Computed values

We ran LDA on AuMo (space group #221) (remark: without LO-TO splitting) and found that its highest Γ-point phonon frequency is 115 cm^-1.

We ran LDA on Bi2N2O2Si (space group #164) (remark: without LO-TO splitting) and found that its highest Γ-point phonon frequency is 1244 cm^-1.

We ran HSE06 on TiNiSi3 (space group Cmmm) (remark: without LO-TO splitting) and found that its highest Γ-point phonon frequency is 547 cm^-1.

When CHf2Mn2Si2 (space group #139) is calculated with PET-OMat-S (machine-learned potential) (remark: without LO-TO splitting), the highest Γ-point phonon frequency is 657 cm^-1.

We ran PBEsol on AsNa2SbZn2 (space group #115) (remark: without LO-TO splitting) and found that its highest Γ-point phonon frequency is 244 cm^-1.

When BaO6W2 (space group #162) is calculated with PBEsol (remark: without LO-TO splitting), the highest Γ-point phonon frequency is 670 cm^-1.

We ran PBEsol on CdIr7 (space group #225) (remark: without LO-TO splitting) and found that its highest Γ-point phonon frequency is 236 cm^-1.

We ran r2SCAN on Al5LaPd (space group #123) (remark: without LO-TO splitting) and found that its highest Γ-point phonon frequency is 332 cm^-1.

We ran PET-MAD-S 1.6+D3(BJ) (machine-learned potential) on F5GaZn (space group #71) (remark: without LO-TO splitting) and found that its highest Γ-point phonon frequency is 688 cm^-1.

When HfZrV6Ge4 (space group Amm2) is calculated with PBEsol (remark: without LO-TO splitting), the highest Γ-point phonon frequency is 346 cm^-1.

When CoCuNiSn2 (space group #156) is calculated with MACE-MPA-0 (machine-learned potential) (remark: without LO-TO splitting), the highest Γ-point phonon frequency is 252 cm^-1.

When GaHfMn (space group #107) is calculated with MACE-MPA-0 (machine-learned potential) (remark: doubtful: it relaxed to a cell whose proportions differ from the given one's by over 8%; without LO-TO splitting), the highest Γ-point phonon frequency is 167 cm^-1.